Simulation summary

Q: What does harmonic transition-state theory on rev-vdW-DF2 give for the reaction Rh(EtCp)(chd)* + O* → Rh(cyclo[C(CHCH3)CHCHCHCH])(chd)* + OH* on Rh(111) precovered with 7.6 O per nm² (1.57 nm² cell, chd: 1,3-cyclohexadiene) (remark: this method missed its lab check on clean surfaces' barriers; the layer rearranges into a lower form than its reference; includes a transfer of charge that depends on the cell, and is probably overstated; the layer has a lower arrangement that the search missed; the search may have missed a lower arrangement of the layer; may be too fast, as any rise to the separated fragments isn't counted)?
A: The log10 k$_{fwd}$ (s⁻¹ per site, unit coverages) at 200 °C is 5.1, the log10 k$_{fwd}$ (s⁻¹ per site, unit coverages) at 300 °C is 6.5 and the log10 k$_{fwd}$ (s⁻¹ per site, unit coverages) at 400 °C is 7.5.